Calculated properties

According to r2SCAN, the (11-20) surface of Ca2MnAl3 in P63/mmc has a surface energy of 1.1 J/m².
According to r2SCAN, rhombohedral ZrNb2Fe5(01-12) surface in #160 has a surface energy of 2.5 J/m².
At the r2SCAN level, orthorhombic Al10Ge2O19(021) surface in #36 shows a surface energy of 1.2 J/m².
At the r²SCAN+rVV10 level, rhombohedral ScNbMn4(12-32) surface in #160 shows a surface energy of 2.2 J/m².
According to r²SCAN+rVV10, tetragonal Ag2CuAsS4(102) surface in #121 has a surface energy of 0.5 J/m².
At the r²SCAN+rVV10 level, tetragonal TiMoCo2Ge2(001) surface in #115 (spin polarization neglected) (remark: may be polar) shows a surface energy of 2.8 J/m².
According to r2SCAN, hexagonal TaBeB(10-12) surface in #194 has a surface energy of 3.4 J/m².
At the r²SCAN+rVV10 level, the (100) surface of As4Te4 in P21/c shows a surface energy of 0.2 J/m².
At the r2SCAN level, triclinic Ca10Al6Si13N30(013) surface in #1 shows a surface energy of 1.4 J/m².
According to r2SCAN, the (11-23) surface of CaCO3 in P63/mmc (remark: perhaps lowered by a distortion) has a surface energy of 0.5 J/m². As measured, CaCO3 (R-3c) has a surface energy of 0.23 J/m² (single crystal, solid-vapour).
According to r2SCAN, trigonal Ti3NbMn6Al2(10-12) surface in #156 has a surface energy of 2.3 J/m².
At the r2SCAN level, rhombohedral Ba3(AsO4)2(0001) surface in #166 shows a surface energy of 0.5 J/m².
According to r2SCAN, trigonal BiPO4(20-21) surface in #157 (remark: perhaps lowered by a distortion) has a surface energy of 0.2 J/m².
According to r²SCAN+rVV10, the (001) surface of Rb3SbTe4 in Pnma (remark: may be polar) has a surface energy of 0.3 J/m².
At the r2SCAN level, trigonal ZrTi3Cr2Mn6(11-22) surface in #156 shows a surface energy of 2.0 J/m².
According to r2SCAN, the (110) surface of V2Co3RhGa2 in Pn-3m has a surface energy of 2.2 J/m².